Calculated properties

Calculations on LaAg₃Al₂ [P6/mmm] with GAM yield a formation energy from the elements of -0.01 eV/atom.